Calculated properties

* β-Si3N4(0001) with 6.0 NH2 and 6.0 NH per nm², reaction N-H* + SiHMe(OEt)2 → N-SiHMe(OEt)* + EtOH (first ligand exchange), 1.50 nm² cell: r²SCAN+rVV10 highest occupied level of the slab relative to the vacuum level after the reaction and removal of any gaseous product -4.26 eV, lowest unoccupied eigenvalue of the final-state slab (E_vac = 0, any gas-phase product removed) -0.47 eV, post-step minus pre-step surface dipole moment per cell (outward positive, any released gas excluded) -0.01 e Å
* α-cristobalite SiO2(101) with a single-silanol surface concentration of 4.9 × 10¹⁴ cm⁻², reaction O-H* + GaCl3 → O-GaCl2* + HCl (first ligand exchange), cell area 1.63 nm²: r²SCAN+rVV10 top of the slab's occupied states referenced to vacuum before the step -8.31 eV, vacuum-referenced LUMO level of the slab prior to the reaction -1.59 eV, change in outward dipole moment per cell from the initial surface to the transition state -0.48 e Å
* (111) surface of germanium with every outermost atom terminated by a single hydrogen atom, etch step (*Ge)SiBr3 + HF(g) → *GeH + SiBr3F(g) (HF breaking the last Si-Ge back bond), cell area 1.25 nm²: r²SCAN+rVV10 (remark: its k-points omit Γ, so the gap may be too wide) highest occupied orbital energy of the initial slab on the absolute vacuum scale -4.95 eV, E_LUMO − E_vac of the slab before reaction -3.46 eV, highest occupied energy level of the slab relative to vacuum after the reaction step and removal of any gaseous product -4.69 eV
* (110) surface of silicon with every outermost atom terminated by a single hydrogen atom, etch step (*Si)(*SiH)Si(OH)2 + H2O(g) + NH3(g) → (*SiH)Si(OH)3 + *SiH + NH3(g) (H2O breaking the Si-Si back bond, with NH3 as the proton's relay; once the site has reacted with 1 H2O), cell area 1.25 nm²: r²SCAN+rVV10 (remark: its k-points omit Γ, so the gap may be too wide) highest occupied orbital energy of the initial slab on the absolute vacuum scale -5.18 eV, E_LUMO − E_vac of the slab before reaction -3.14 eV, highest occupied energy level of the slab relative to vacuum after the reaction step and removal of any gaseous product -5.36 eV, lowest unoccupied eigenvalue of the reacted slab, referenced to the vacuum level, with no gas-phase products present -3.24 eV